DFT (r2SCAN) predicts that Sb substituting for Si at the B20 CoSi(001)/N-terminated TiN(111) coincidence interface (solute on an Si site 1.0 Å from the interface, one per 1.15 nm², 6:15 cell match, 0° rotation, TiN strain 1.5% and -2.4%) (remark: not checked against measurements; an idealized interface, with no sites tried inside the TiN; r2SCAN probably overstates its magnetism; may not be fully relaxed; the host has moments that may be an artifact; the interface was relaxed in a higher electronic state) has an E_seg vs. substitutional solute in bulk CoSi (E_seg < 0: segregation favored) of -1.52 eV.